Calculated properties

| Crystal | Symmetry | System | Method | Remark | Result |
|---|---|---|---|---|---|
| monoclinic ZrTi2SnSe8 | C2/m, No. 12 | neutral selenium vacancy defect (VSe) (next to 1 Sn, 1 Ti and 1 Zr), supercell of 36 atoms | r2SCAN+D3(BJ) | - | DOS within ~0.4 eV of E_F 0.159 states/eV per atom |
| monoclinic NbMo3S7Se | Pm, No. 6 | - | rev-vdW-DF2 | doubtful | DOS within ~0.4 eV of E_F 0.271 states/eV per atom |
| trigonal Mg3Pd4Al2 | P-3m1, No. 164 | cadmium atom occupying a palladium lattice site (CdPd) (8-fold site), substituted fraction x = 1/16 | DFT-HSE06 | - | DOS within ~0.4 eV of E_F 0.283 states/eV per atom |
| tetragonal CaTi2In4 | I4/mmm, No. 139 | - | HSE03 | - | DOS within ~0.4 eV of E_F 0.657 states/eV per atom; highest zone-center phonon frequency of the computed cell 203.4 cm^-1 |